{"formula": "Na3Mn2PuO6", "sg": "#12", "xc": "r²SCAN+U", "me* (DOS) [mₑ]": 19, "effective density of states in the conduction band at 300 K [per cm³]": 2.1e+21, "energy difference from the first conduction band to the next with the same spin [eV]": 0.51, "effective mass of holes [mₑ]": 8.7, "hole DOS effective mass [mₑ]": 17, "Nv at 300 K [per cm³]": 1.7e+21}
{"formula": "NaAuO", "sg": "I4/mmm", "xc": "r²SCAN", "me* (DOS) [mₑ]": 0.94, "effective density of states in the conduction band at 300 K [per cm³]": 2.3e+19, "energy distance from the lowest conduction band to the next [eV]": 1.33, "effective mass of holes [mₑ]": 2.0, "hole DOS effective mass [mₑ]": 1.9, "Nv at 300 K [per cm³]": 6.6e+19}
{"formula": "K5I4Cl", "sg": "#71", "xc": "r²SCAN+rVV10", "me* (DOS) [mₑ]": 0.36, "effective density of states in the conduction band at 300 K [per cm³]": 5.4e+18, "energy distance from the lowest conduction band to the next [eV]": 0.95, "effective mass of holes [mₑ]": 2.1, "hole DOS effective mass [mₑ]": 2.4, "Nv at 300 K [per cm³]": 9.2e+19}
{"formula": "rhombohedral double perovskite Ba2BiTaO6", "xc": "r²SCAN", "me* (DOS) [mₑ]": 1.3, "effective density of states in the conduction band at 300 K [per cm³]": 3.8e+19, "energy distance from the lowest conduction band to the next [eV]": 0.36, "effective mass of holes [mₑ]": 0.44, "hole DOS effective mass [mₑ]": 0.71, "Nv at 300 K [per cm³]": 1.5e+19}
{"formula": "RbNiScCl6", "sg": "#149", "xc": "r²SCAN+U+rVV10", "me* (DOS) [mₑ]": 11, "effective density of states in the conduction band at 300 K [per cm³]": 9.1e+20, "energy difference from the first conduction band to the next with the same spin [eV]": 0.00, "energy separation to the opposite-spin conduction band minimum [eV]": 0.61, "effective mass of holes [mₑ]": 6.7, "hole DOS effective mass [mₑ]": 6.9}
{"formula": "SrAu2(SO4)4", "sg": "Fddd", "xc": "r²SCAN", "me* (DOS) [mₑ]": 12, "effective density of states in the conduction band at 300 K [per cm³]": 9.8e+20, "energy distance from the lowest conduction band to the next [eV]": 0.00, "effective mass of holes [mₑ]": 5.9, "hole DOS effective mass [mₑ]": 5.7, "Nv at 300 K [per cm³]": 3.4e+20}
{"formula": "Ba2HTeO6", "sg": "#1", "xc": "r²SCAN", "me* (DOS) [mₑ]": 14, "effective density of states in the conduction band at 300 K [per cm³]": 1.3e+21, "energy difference from the first conduction band to the next with the same spin [eV]": 2.78, "effective mass of holes [mₑ]": 4.1, "hole DOS effective mass [mₑ]": 6.2, "Nv at 300 K [per cm³]": 3.9e+20}
{"formula": "sodium lanthanum titanate", "sg": "#31", "xc": "r²SCAN", "me* (DOS) [mₑ]": 1.9, "effective density of states in the conduction band at 300 K [per cm³]": 6.8e+19, "energy distance from the lowest conduction band to the next [eV]": 0.01, "effective mass of holes [mₑ]": 3.6, "hole DOS effective mass [mₑ]": 7.7, "Nv at 300 K [per cm³]": 5.4e+20}
{"formula": "C12H10N2S6", "sg": "#2", "xc": "r²SCAN+rVV10", "me* (DOS) [mₑ]": 9.5, "effective density of states in the conduction band at 300 K [per cm³]": 7.4e+20, "energy distance from the lowest conduction band to the next [eV]": 0.01, "effective mass of holes [mₑ]": 5.2, "hole DOS effective mass [mₑ]": 3.7, "Nv at 300 K [per cm³]": 1.8e+20}
{"formula": "SrIrF6", "sg": "#2", "xc": "r²SCAN", "me* (DOS) [mₑ]": 7.5, "effective density of states in the conduction band at 300 K [per cm³]": 5.2e+20, "energy difference from the first conduction band to the next with the same spin [eV]": 2.85, "energy separation to the opposite-spin conduction band minimum [eV]": 2.60, "effective mass of holes [mₑ]": 24, "hole DOS effective mass [mₑ]": 19}
{"formula": "Na3MoH8", "sg": "#121", "xc": "r²SCAN", "me* (DOS) [mₑ]": 6.8, "effective density of states in the conduction band at 300 K [per cm³]": 4.4e+20, "energy difference from the first conduction band to the next with the same spin [eV]": 1.74, "effective mass of holes [mₑ]": 18, "hole DOS effective mass [mₑ]": 12, "Nv at 300 K [per cm³]": 1e+21}
{"formula": "C10H21ClCuN3Si", "sg": "#2", "xc": "r²SCAN+rVV10", "me* (DOS) [mₑ]": 2.1, "effective density of states in the conduction band at 300 K [per cm³]": 7.4e+19, "energy distance from the lowest conduction band to the next [eV]": 0.32, "effective mass of holes [mₑ]": 20, "hole DOS effective mass [mₑ]": 11, "Nv at 300 K [per cm³]": 9.6e+20}